1. Ca2Ni3 (Cmce): r²SCAN E_f -0.11 eV atom⁻¹
2. LaSc7Cr8Te8O48 (P-1): HSE06 E_f -2.15 eV atom⁻¹
3. tetragonal HgTl2SiSe4 (I-42m, no. 121): r²SCAN E_f -0.48 eV atom⁻¹
4. orthorhombic SnNi5Lu (Pnma, no. 62): r2SCAN+rVV10 E_f -0.35 eV atom⁻¹
5. orthorhombic Cd4TeS3 (Pmn21, no. 31): r2SCAN+rVV10 E_f -0.70 eV atom⁻¹
6. monoclinic Nb5Se2S2 (C2/m, no. 12): r2SCAN+rVV10 E_f -0.94 eV atom⁻¹
7. cubic ReW3 (Pm-3n, no. 223): r²SCAN E_f 0.03 eV atom⁻¹
8. CuAlSiTe4 (I-4): HSE06+D3 E_f -0.27 eV atom⁻¹
9. tetragonal PbHg8 (I4/mmm, no. 139): r2SCAN+rVV10 E_f 0.01 eV atom⁻¹
10. Y5Fe2Te2 (Cmcm): r²SCAN E_f -0.70 eV atom⁻¹
11. orthorhombic Na2SiP2 (Ibam, no. 72): r²SCAN E_f -0.53 eV atom⁻¹
12. orthorhombic ScGdO3: HSE06 E_f -3.64 eV atom⁻¹
13. Cr2B (I4/mcm): r²SCAN E_f -0.22 eV atom⁻¹
14. cubic Pd4C (Pm-3m, no. 221): r²SCAN E_f 0.26 eV atom⁻¹
15. cubic Cu16Mg6Si7 (Fm-3m, no. 225): r²SCAN E_f -0.19 eV atom⁻¹
16. tetragonal CaSb2Se2F4 (I4/mmm, no. 139): r²SCAN E_f -2.12 eV atom⁻¹